{"compound": "AgAuRb₂Te₂", "space_group": "C2/m", "method": "DFT-PBEsol", "wavenumber of the lowest-lying optical phonon at the Brillouin zone centre (negative if imaginary) [cm-1]": 11.53, "average electronic part of the relative permittivity": 5.329, "long-wavelength refractive index n∞ averaged over polarisation directions": 2.308}
{"compound": "AlNbN₂", "space_group": "I4₁/amd", "method": "PET-OMat-S (machine-learned potential)", "B0 [GPa]": 269}
{"compound": "CdSiPSb", "space_group": "I2₁2₁2₁", "method": "MACE-MPA-0 (machine-learned potential)", "B0 [GPa]": 55}
{"compound": "FeInF₆", "space_group": "P1̄", "system": "[112̄0] axis strained uniaxially by -0.5%", "method": "r2SCAN+rVV10", "magnetization M [μB per atom]": 0.00}